Simulation summary

migration of Mg atoms through the bulk molybdenum lattice
functional: PBEsol
remark: the same calculation in r2SCAN missed its lab check
diffusion activation energy Q, including any defect formation: 4.15 eV

C diffusion along the coincidence interface of Ru(0001) with Ta-terminated WC-type TaN(0001), 16:13 coincidence cell, rotation angle 13.9°, TaN strained by 2.2% and 2.2%
functional: PBEsol
remark: the same calculation in r2SCAN missed its lab check; an idealized interface; metastable, as the host can rebuild around the defect
Ea along [2-1-10], with any defect formation energy included: 2.81 eV
Ea along [01-10], with any defect formation energy included: 2.81 eV
change in diffusion activation energy from bulk to boundary (direction of lowest activation energy): 1.23 eV
difference between grain-boundary and bulk activation energies plus segregation energy (lowest-barrier direction): -1.03 eV

Ga atom migration along the coincidence-matched Rh(111)/TiN(111) heterointerface with Ti-terminated TiN, 16:13 coincidence cell, rotation angle 13.9°, TiN strained by -0.4% and -0.4%
functional: r²SCAN
remark: this method missed its lab check; an idealized interface; metastable, as the host can rebuild around the defect
Ea along [-101], with any defect formation energy included: 3.07 eV
Ea along [1-21], with any defect formation energy included: 3.07 eV
change in diffusion activation energy from bulk to boundary (direction of lowest activation energy): -0.29 eV
difference between grain-boundary and bulk activation energies plus segregation energy (lowest-barrier direction): -0.37 eV

diffusion of Si along the fcc Ir Σ5 (310)[001] symmetric tilt GB
functional: r²SCAN
remark: this method missed its lab check
Ea along [001], with any defect formation energy included: 2.02 eV
Ea along [1-30], with any defect formation energy included: 2.15 eV
change in diffusion activation energy from bulk to boundary (direction of lowest activation energy): -1.20 eV
difference between grain-boundary and bulk activation energies plus segregation energy (lowest-barrier direction): -2.11 eV

diffusion of Hf along the fcc Rh Σ5 (210)[001] symmetric tilt GB
functional: r²SCAN
remark: this method missed its lab check
Ea along [1-20], with any defect formation energy included: 2.49 eV

P diffusion along the Rh(111)/O-terminated α-quartz SiO2(0001) coincidence interface, 13:4 coincidence cell, rotation angle 13.9°, SiO2 strained by -1.5% and -1.5%
functional: r²SCAN
remark: this method missed its lab check; an idealized interface; metastable, as the host can rebuild around the defect
Ea along [-101], with any defect formation energy included: 1.81 eV
Ea along [1-21], with any defect formation energy included: 1.81 eV
change in diffusion activation energy from bulk to boundary (direction of lowest activation energy): -0.27 eV
difference between grain-boundary and bulk activation energies plus segregation energy (lowest-barrier direction): -2.02 eV

N diffusion along the coincidence interface of Ru(0001) with N-terminated TiN(111), 16:13 coincidence cell, rotation angle 13.9°, TiN strained by 0.3% and 0.3%
functional: RPBE
remark: the same calculation in r2SCAN missed its lab check; an idealized interface; some host atoms leave their sites in the lowest form
Ea along [2-1-10], with any defect formation energy included: 1.58 eV
Ea along [01-10], with any defect formation energy included: 1.58 eV
change in diffusion activation energy from bulk to boundary (direction of lowest activation energy): 0.71 eV
difference between grain-boundary and bulk activation energies plus segregation energy (lowest-barrier direction): -0.12 eV

Mn diffusion along the Σ17 (410)[001] symmetric tilt grain boundary in fcc Cu
functional: PBEsol
remark: the same calculation in r2SCAN missed its lab check
Ea along [1-40], with any defect formation energy included: 1.85 eV

Si diffusion along the coincidence-site-lattice interface between Cu(111) and β-Si3N4(0001), 9:1 coincidence cell, rotation angle 0°, Si3N4 strained by -0.3% and -0.3%
functional: RPBE
remark: the same calculation in r2SCAN missed its lab check; an idealized interface
Ea along [-101], with any defect formation energy included: 1.67 eV
Ea along [1-21], with any defect formation energy included: 1.67 eV

B diffusion along the coincidence interface of Cu(111) with N-terminated TiN(111), matched at 4:3 surface cells, rotated by 30°, TiN strained by -2.4% and -2.4%
functional: PBEsol
remark: the same calculation in r2SCAN missed its lab check; an idealized interface
Ea along [-101], with any defect formation energy included: 1.16 eV
Ea along [1-21], with any defect formation energy included: 1.16 eV
change in diffusion activation energy from bulk to boundary (direction of lowest activation energy): 0.18 eV
difference between grain-boundary and bulk activation energies plus segregation energy (lowest-barrier direction): -1.31 eV